Calculations on the (110) twin boundary in monoclinic HfO2 with Y substituted on a Hf site (substituting at Hf site lying 2.0 Å from the boundary plane, total charge -1, one solute atom per 1.15 nm²) with DFT-r2SCAN (remark: not checked against measurements; no finite-size charge correction) yield a ΔE_seg from a substitutional site in bulk HfO2 (negative = attractive) of -0.50 eV.